Computed values

| Compound | Symmetry | Theory | Result | experiment |
|---|---|---|---|---|
| cesium nickel chloride | R-3m | WC | max. atomic spin moment ms 1.481 Bohr magnetons | CsNiCl3 (P63/mmc): ordered moment = 1.04 μB (for Ni, neutron scattering) |
| CuAlTi2O6 | P4/mmm | SevenNet-0 (machine-learned potential) | lowest zone-centre optic mode frequency (negative when imaginary) -319.2 1/cm | - |